DFT (r2SCAN) gives BaTa2O6 (space group Pbam) a cell volume per atom of 13.9 A^3/atom.